r2SCAN gives YAl3B2N6 (space group No. 156) (at 10 GPa) (remark: doubtful) a me* of 1.82 m0.

PBEsol gives Li2MgI4 (space group No. 65) a me* of 0.42 m0.

PBEsol gives SnGe3O8 (space group No. 12) (+1% uniaxial strain along [100]) a me* of 0.21 m0.

r2SCAN predicts that Mg4SnTe4Se (space group No. 8) has a me* of 0.84 m0.

HSE06 gives TiBi2RuO6 (space group No. 146) a me* of 0.41 m0.

HLE17 gives GaSiO3 (space group No. 162) (+2.25% shear strain between [1-100] and [0001]) a me* of 0.42 m0.

PBEsol gives Sn3HfO8 (space group C222) (on the lattice of Sn3GeO8) a me* of 0.34 m0.

MS-PBEl predicts that MgB4 (space group No. 62) (+2.4% biaxial strain in the (001) plane) (remark: doubtful: the gap is so narrow that the bands may be inverted) has a me* of 0.45 m0.